DFT results

BN in F-43m, N on B's site by r²SCAN with HSE06 band edges → number of unpaired electrons (q = +2) 0.00, number of unpaired electrons (q = +1) 1, number of unpaired electrons (q = 0) 0.00, number of unpaired electrons (q = -1) 1, number of unpaired electrons (q = -2) 0.00
ZnSnP14 in Pnma, S on P's site, site 8d at 0.14 0.05 0.12 by r²SCAN with HSE06 band edges → number of unpaired electrons (q = +1) 0.00, number of unpaired electrons (q = 0) 1, number of unpaired electrons (q = -1) 0.00
W2MoSe6 in P-6m2, Re on Mo's site by r²SCAN+rVV10 with HSE06 band edges → number of unpaired electrons (q = +1) 0.00, number of unpaired electrons (q = 0) 1
Sc₃In₃ZrSe₈ in R-3m, point defect Nb_Zr by r²SCAN+rVV10 with HSE06 band edges (remark: further charges may be stable) → number of unpaired electrons (q = -1) 2, number of unpaired electrons (q = -2) 3
CdSiP₂ in I-42d, point defect V_Si by r²SCAN with HSE06 band edges → number of unpaired electrons (q = +2) 0.00, number of unpaired electrons (q = 0) 0.00, number of unpaired electrons (q = -2) 0.00, number of unpaired electrons (q = -3) 1, number of unpaired electrons (q = -4) 0.00
Ba(AsF6)2 in P1, Ge on As's site, site 1a at 0.9 0.67 0.74 by r²SCAN+rVV10 with HSE06 band edges (remark: further charges may be stable) → number of unpaired electrons (q = +1) 0.00, number of unpaired electrons (q = 0) 1, number of unpaired electrons (q = -1) 0.00
InAl3As4 in P-43m, Al vacancy by r²SCAN with HSE06 band edges → number of unpaired electrons (q = +3) 0.00, number of unpaired electrons (q = +1) 0.00, number of unpaired electrons (q = -1) 2, number of unpaired electrons (q = -2) 1, number of unpaired electrons (q = -3) 0.00
K5Na3Mo4O16 in P1, interstitial Na by r²SCAN with HSE06 band edges (remark: further charges may be stable) → number of unpaired electrons (q = +1) 0.00, number of unpaired electrons (q = 0) 1
ordered Ca₃BiAs₀.₅P₀.₅ in P2₁/c, point defect C_As by r²SCAN+rVV10 with HSE06 band edges → number of unpaired electrons (q = +1) 2, number of unpaired electrons (q = 0) 1, number of unpaired electrons (q = -1) 0.00
wurtzite AlSb, point defect N_Sb by r²SCAN+rVV10 with HSE06 band edges → number of unpaired electrons (q = 0) 0.00, number of unpaired electrons (q = -1) 1, number of unpaired electrons (q = -2) 0.00
La3AgSiS7 in P63, Ce on La's site by r²SCAN with HSE06 band edges → number of unpaired electrons (q = +1) 0.00, number of unpaired electrons (q = 0) 1
Ba₃HfF₁₀ in Cmcm, point defect Al_Hf by r²SCAN with HSE06 band edges (remark: further charges may be stable) → number of unpaired electrons (q = 0) 1, number of unpaired electrons (q = -1) 0.00
sinoite (Si₂ON₂), point defect C_O by r²SCAN with HSE06 band edges → number of unpaired electrons (q = +2) 0.00, number of unpaired electrons (q = +1) 1, number of unpaired electrons (q = 0) 2, number of unpaired electrons (q = -1) 1, number of unpaired electrons (q = -2) 0.00
2H-MoS2 in P63/mmc, Na on Mo's site by r²SCAN+rVV10 with HSE06 band edges (remark: further charges may be stable) → number of unpaired electrons (q = 0) 1, number of unpaired electrons (q = -3) 0.00
ZnRh₂Se₄ in Fd-3m, point defect Zn_Rh by r²SCAN with HSE06 band edges (remark: further charges may be stable) → number of unpaired electrons (q = 0) 1, number of unpaired electrons (q = -1) 0.00
HgCd₂S₃ in Cc, point defect Sᵢ by r²SCAN+rVV10 with HSE06 band edges → number of unpaired electrons (q = +2) 0.00, number of unpaired electrons (q = +1) 1, number of unpaired electrons (q = 0) 0.00
Mg₂Mo₃O₈ in P6₃mc, point defect Li_Mg, site 2b at 1/3 2/3 0 by r²SCAN with HSE06 band edges (remark: further charges may be stable) → number of unpaired electrons (q = 0) 1, number of unpaired electrons (q = -1) 0.00
orthorhombic Sc₂W₃O₁₂, point defect Scᵢ by r²SCAN with HSE06 band edges (remark: further charges may be stable) → number of unpaired electrons (q = +3) 0.00, number of unpaired electrons (q = +2) 1, number of unpaired electrons (q = -1) 2
C₁₅H₁₅NO₈ in P-1, point defect V_N by r²SCAN+rVV10 with HSE06 band edges → number of unpaired electrons (q = 0) 1, number of unpaired electrons (q = -1) 0.00
KCu2NbSe4 in Ama2, Fe on Nb's site by r²SCAN+rVV10 with HSE06 band edges → number of unpaired electrons (q = +1) 2, number of unpaired electrons (q = 0) 3, number of unpaired electrons (q = -1) 4, number of unpaired electrons (q = -2) 5
Cu2MgSiSeS3 in Cm, P on Si's site by r²SCAN with HSE06 band edges → number of unpaired electrons (q = +1) 0.00, number of unpaired electrons (q = 0) 1, number of unpaired electrons (q = -1) 0.00, number of unpaired electrons (q = -2) 1, number of unpaired electrons (q = -3) 0.00
double perovskite Ca₃TeO₆, point defect Oᵢ by r²SCAN with HSE06 band edges → number of unpaired electrons (q = +2) 0.00, number of unpaired electrons (q = +1) 1, number of unpaired electrons (q = 0) 0.00, number of unpaired electrons (q = -2) 0.00
scheelite LuNbO₄ in I4₁/a, point defect Nbᵢ by r²SCAN with HSE06 band edges → number of unpaired electrons (q = -1) 0.00
3C-SiC in F-43m, point defect Y_Si by r²SCAN with HSE06 band edges (remark: further charges may be stable) → number of unpaired electrons (q = +1) 2, number of unpaired electrons (q = 0) 1, number of unpaired electrons (q = -1) 0.00